Simulation summary

Crystal, System, Functional, Remark, "ΔEB(O 1s, initial state) with respect to the pristine-film O average [eV]", Defect-induced initial-state shift in the O 1s binding energy of the same atom [eV]
melt-quenched amorphous InGaZnO4 (quench rate 270 K/ps), "O atom (bonded to 3 In; 3.82 Å from the defect) at an O vacancy holding two H (charge 0; as two H on metals; the missing O was bonded to 2 In, 1 Ga and 1 Zn; nearest metals Ga at 1.8 Å, In at 2.2 Å, In at 2.3 Å, Zn at 2.3 Å and In at 3.6 Å)", r2SCAN meta-GGA, not checked against measurements; a learned potential made the glass; with the core hole its sign may differ, -0.61, -0.01